Calculated properties

When 2H-copper indium oxide (+1.6% biaxial strain parallel to (11-20)) is calculated with PET-MAD-S 1.6+D3(BJ) (machine-learned potential), the energy relative to the unstrained cell is 5.813 meV/atom and the mean in-plane stress, positive in tension is 4.258 GPa.

We ran DFT (PBEsol) on monoclinic calcium zirconium cobalt silicide (CaZrCo4Si4) (C2/m) (uniaxially strained by -0.75% along [010]) and found that its energy relative to the unstrained cell is 0.569 meV/atom and its uniaxial stress, positive in tension is -1.557 GPa.

We ran SevenNet-0 (machine-learned potential) on tetragonal ordered Hf0.5Ti0.5O2 (I41md) (+0.75% biaxial strain parallel to (001)) and found that its energy relative to the unstrained cell is 1.247 meV/atom and its mean in-plane stress, positive in tension is 2.232 GPa.

When orthorhombic hafnium zirconium titanium nitride (HfZr2Ti2N5) (Immm) (+1% biaxial strain parallel to (001)) is calculated with PET-OMat-S (machine-learned potential), the energy relative to the unstrained cell is 3.124 meV/atom and the mean in-plane stress, positive in tension is 4.447 GPa.

We ran PET-MAD-S 1.6 (machine-learned potential) on NiCu4 (C2/m) (+0.5% biaxial strain in the (100) plane) and found that its energy relative to the unstrained cell is 0.387 meV/atom and its mean in-plane stress, positive in tension is 1.124 GPa.

When an isolated sheet of ordered Sn0.5Ge0.5Se (uniaxial strain of +2% parallel to the shortest primitive vector, no Poisson relaxation) is calculated with DFT-LDA, the energy relative to the unstrained cell is 2.798 meV/atom and the uniaxial stress, positive in tension is 1.031 N/m.

When orthorhombic PtPdGeSi (Pmn21) (uniaxially strained by -1% along [001]) is calculated with PET-OMat-S (machine-learned potential), the energy relative to the unstrained cell is 0.695 meV/atom and the uniaxial stress, positive in tension is -1.355 GPa.

When KNaZn2F6 (Fm-3m) (-3% uniaxial strain along [001]) is calculated with PW91, the energy relative to the unstrained cell is 4.422 meV/atom and the uniaxial stress, positive in tension is -3.997 GPa.